Calculated properties

formula & system & theory & result \\
\hline
gaseous TaCl5(CO)⁺ & doublet, cation of: carbonylpentachlorotantalum & ωB97X-D3(BJ) & shortest Ta-Cl distance (center to ligand) 2.212 Å; longest Ta-Cl distance (center to ligand) 2.432 Å; Ta-C distance 2.463 Å; smallest C-Ta-Cl angle 78 degrees; largest C-Ta-Cl angle 175 degrees; smallest Cl-Ta-Cl angle 63 degrees \\
gaseous TaCl5(NH3)⁺ & doublet, cation of: amminepentachlorotantalum & ωB97X-D3(BJ) & shortest Ta-Cl distance (center to ligand) 2.229 Å; longest Ta-Cl distance (center to ligand) 2.446 Å; Ta-N distance 2.325 Å; smallest Cl-Ta-Cl angle 63 degrees; largest Cl-Ta-Cl angle 153 degrees; smallest Cl-Ta-N angle 81 degrees \\
gaseous TaCl4(O2CH)⁺ & doublet, cation of: tetrachloro(formato)tantalum & ωB97X-D3(BJ) & shortest Ta-Cl distance (center to ligand) 2.216 Å; longest Ta-Cl distance (center to ligand) 2.463 Å; shortest Ta-O distance (center to ligand) 2.044 Å; longest Ta-O distance (center to ligand) 2.172 Å; smallest Cl-Ta-Cl angle 64 degrees; largest Cl-Ta-Cl angle 157 degrees \\
gaseous TaCl4(OMe)⁻ & doublet, anion of: tetrachloro(methoxo)tantalum & ωB97X-D3(BJ) & shortest Ta-Cl distance (center to ligand) 2.360 Å; longest Ta-Cl distance (center to ligand) 2.436 Å; Ta-O distance 1.869 Å; smallest Cl-Ta-Cl angle 89 degrees; largest Cl-Ta-Cl angle 179 degrees; smallest Cl-Ta-O angle 88 degrees \\
gaseous TaCl4(OH) & name: tetrachloro(hydroxo)tantalum & ωB97X-D3(BJ) & shortest Ta-Cl distance (center to ligand) 2.280 Å; longest Ta-Cl distance (center to ligand) 2.341 Å; Ta-O distance 1.868 Å; smallest Cl-Ta-Cl angle 90 degrees; largest Cl-Ta-Cl angle 178 degrees; smallest Cl-Ta-O angle 88 degrees \\
gaseous TaCl4(NEtMe) & name: tetrachloro(ethylmethylamido)tantalum & ωB97X-D3(BJ) & shortest Ta-Cl distance (center to ligand) 2.312 Å; longest Ta-Cl distance (center to ligand) 2.339 Å; Ta-N distance 1.897 Å; smallest Cl-Ta-Cl angle 87 degrees; largest Cl-Ta-Cl angle 165 degrees; smallest Cl-Ta-N angle 98 degrees \\
gaseous TaCl4(OtBu)⁻ & doublet, anion of: (tert-butoxo)tetrachlorotantalum & ωB97X-D3(BJ) & shortest Ta-Cl distance (center to ligand) 2.367 Å; longest Ta-Cl distance (center to ligand) 2.441 Å; Ta-O distance 1.852 Å; smallest Cl-Ta-Cl angle 88 degrees; largest Cl-Ta-Cl angle 174 degrees; smallest Cl-Ta-O angle 92 degrees \\
gaseous TaCl5(thf) & thf: tetrahydrofuran & PBE0-D3(BJ) & shortest Ta-Cl distance (centre to ligand) 2.264 Å; longest Ta-Cl distance (centre to ligand) 2.330 Å; Ta-O distance (centre to ligand) 2.218 Å; intrinsic atomic orbital charge on the central Ta 1.34 e; Bader charge on the central Ta 2.71 e \\
gaseous TaCl5(PH3)⁻ & doublet, anion of: pentachloro(phosphine)tantalum & ωB97X-D3(BJ) & shortest Ta-Cl distance (center to ligand) 2.363 Å; longest Ta-Cl distance (center to ligand) 2.420 Å; Ta-P distance 2.591 Å; smallest Cl-Ta-Cl angle 89 degrees; largest Cl-Ta-Cl angle 176 degrees; smallest Cl-Ta-P angle 75 degrees \\
gaseous TaCl5(C2H4) & name: pentachloro(ethylene)tantalum & ωB97X-D3(BJ) & shortest Ta-Cl distance (center to ligand) 2.246 Å; longest Ta-Cl distance (center to ligand) 2.314 Å; Ta-C distance (center to ligand) 2.907 Å; smallest C2H4-Ta-Cl angle 79 degrees; largest C2H4-Ta-Cl angle 180 degrees; smallest Cl-Ta-Cl angle 89 degrees \\
gaseous TaCl5(C2H4)⁺ & doublet, rearranged, cation of: pentachloro(ethylene)tantalum & ωB97X-D3(BJ) & shortest Ta-Cl distance 2.233 Å; shortest Ta-C distance 3.825 Å \\
gaseous TaCl4(NHEt) & - & PBE0-D3(BJ) & shortest Ta-Cl distance (centre to ligand) 2.292 Å; longest Ta-Cl distance (centre to ligand) 2.330 Å; Ta-N distance (centre to ligand) 1.929 Å; intrinsic atomic orbital charge on the central Ta 1.39 e; Bader charge on the central Ta 2.64 e \\